DFT results

Calculations on F replacing O (site 3 of 4) in LuScSi2O7 (C2) (1 in every 21 substituted) with DFT (PBE) yield a substitutional energy of 2.48 eV.
Calculations on the (100) surface plane of In3P2As (I-4m2) (8.4 Å thick layer) with DFT (PBEsol) yield an IP of 5.09 eV.
With DFT (PBE), we obtain for the (001) surface plane of CrB-type vanadium monoboride (4.5 Å thick layer) a surface energy per unit area of 3.85 J/m2.
With DFT (PBE), we obtain for MnFeAs (P-62m) a formation energy of -0.18 eV atom⁻¹.
With DFT (PBE), we obtain for CaFe2PAs (I4mm) an average volume per atom of 15.5 Å3/atom.
Calculations on a neutral vacancy on the I sublattice (2-fold site) in LiAuI4 (P21/c) (pure-element reservoirs, 24-atom supercell) with PBE+D3(BJ) yield an E_f of 1.47 eV.
With CHGNet 0.3.0 (machine-learned potential), we obtain for the (010) surface plane of ordered Zr0.5Ti0.5O2 (P21/m) (7.7 Å thick layer) a surface energy per unit area of 0.44 J/m2.
With DFT (PBE), we obtain for ordered Cd0.75Zn0.25Te0.25Se0.75 (R3m) a mass per unit volume of 5.367 g cm⁻³, a mean NN distance of 2.601 Å, a lattice constant a of 8.738 Å, a unit-cell parameter c of 10.77 Å, an avg. distance from Se to its 4 NNs of 2.654 Å and an avg. distance from Te to its 4 NNs of 2.773 Å.
With DFT-LDA, we obtain for substitutional Sb in a sheet of P (phosphorus) (1 in every 32 substituted) (remark: doubtful) an IP of 6.29 eV.
With HSE06@PBE, we obtain for the (100) surface of InGa2PAs2 (I-4m2) (4.0 Å film) an IP of 5.37 eV.
With PBEsol+D3(BJ), we obtain for a two-dimensional structure of BiSb3S3Te3 (Cm) (2L) (remark: doubtful) an IP of 5.78 eV.
Calculations on WHfS2Se2 (Pm) with r2SCAN+rVV10 yield a calculated E_gap of 0.00 eV.
With PET-OMat-S (machine-learned potential), we obtain for GaAl5As2P4 (Cm) a formation energy of -0.24 eV atom⁻¹.
With DFT (PBEsol), we obtain for the (11-20) surface plane of 2H-LiNbS2 (P63/mmc) (5.0 Å thick layer) a surface energy per unit area of 1.57 J/m2.
With DFT (PBE), we obtain for a neutral Al-on-In antisite in InGaAl2O6 (R3) (40-atom cell) a mean outward displacement of first-shell atoms from the defect site of -0.172 Å and a largest displacement magnitude among host-lattice atoms of 0.234 Å.
With DFT (PBEsol), we obtain for a neutral vacancy on the Au sublattice in half-Heusler AuMnSn (supercell of 24 atoms) (remark: doubtful) a total spin moment ms of the cell of 31.74 μB.